Within r2SCAN, Ca-doped m-HfO2 (P21/c), 3.12 cat% Ca, with 1.56% compensating O vacancies (epitaxially strained to the (001) plane of the polar phase at 0% biaxial strain, in its own lowest-energy orientation, single Hf31CaO63 SQS) (remark: not checked against measurements) is found to have a relative energy with respect to the ferroelectric Pca2_1 film of -46.5 meV per formula unit.
Within LDA, the non-polar Pbcn phase of HfO2 (pinned to the (011) surface mesh of the polar phase at +2% biaxial strain, own lowest-energy film orientation) (remark: not checked against measurements) is found to have a relative energy with respect to the ferroelectric Pca2_1 film of 141.5 meV per formula unit.